Task: estimate the BSE on r2SCAN result for Y3InO6 (R-3).
Answer: O K-edge XLD 1.04 Mb and redshift of the first oxygen K-edge peak from the conduction band onset by the Bethe-Salpeter equation 0.0 eV

Task: estimate the BSE on r2SCAN result for monoclinic K3Ca(HPO4)(PO4) (Cm).
Answer: O K-edge XLD 1.63 Mb and redshift of the first oxygen K-edge peak from the conduction band onset by the Bethe-Salpeter equation 0.2 eV

Q: What does BSE on r2SCAN give for monoclinic LaV3O9 (P21/m)?
A: The O K-edge XLD is 3.68 Mb and the redshift of the first oxygen K-edge peak from the conduction band onset by the Bethe-Salpeter equation is 2.8 eV.

Q: What does BSE on r2SCAN give for NaInSi2O6 pyroxene?
A: The O K-edge XLD is 1.69 Mb and the redshift of the first oxygen K-edge peak from the conduction band onset by the Bethe-Salpeter equation is 0.3 eV.

Q: What does BSE on r2SCAN give for monoclinic Y2O2(O2) (C2/m)?
A: The O K-edge XLD is 1.59 Mb and the redshift of the first oxygen K-edge peak from the conduction band onset by the Bethe-Salpeter equation is 0.9 eV.

Q: What does BSE on r2SCAN give for Tl3PO4 (P63)?
A: The O K-edge XLD is 0.55 Mb and the redshift of the first oxygen K-edge peak from the conduction band onset by the Bethe-Salpeter equation is 0.0 eV.

Q: What does BSE on r2SCAN give for triclinic Al2(C8H22N2)(PO4)2F2 (P-1)?
A: The O K-edge XLD is 1.67 Mb and the redshift of the first oxygen K-edge peak from the conduction band onset by the Bethe-Salpeter equation is 0.8 eV.

Q: What does BSE on r2SCAN give for n = 3 Ruddlesden–Popper Sr4Ti3O10?
A: The O K-edge XLD is 1.24 Mb and the redshift of the first oxygen K-edge peak from the conduction band onset by the Bethe-Salpeter equation is 0.3 eV.

Task: estimate the BSE on r2SCAN result for orthorhombic BaZn2O3 (Cmc21).
Answer: O K-edge XLD 1.02 Mb and redshift of the first oxygen K-edge peak from the conduction band onset by the Bethe-Salpeter equation -1.3 eV

Task: estimate the BSE on r2SCAN result for orthorhombic LaTa2SbO9 (Cmcm).
Answer: O K-edge XLD 1.47 Mb and redshift of the first oxygen K-edge peak from the conduction band onset by the Bethe-Salpeter equation 0.7 eV

Q: What does BSE on r2SCAN give for triclinic Na2H4Te2O7 (P-1)?
A: The O K-edge XLD is 6.20 Mb and the redshift of the first oxygen K-edge peak from the conduction band onset by the Bethe-Salpeter equation is 2.5 eV.

Q: What does BSE on r2SCAN give for monoclinic SrBiO3 (P21/c)?
A: The O K-edge XLD is 2.48 Mb and the redshift of the first oxygen K-edge peak from the conduction band onset by the Bethe-Salpeter equation is 0.5 eV.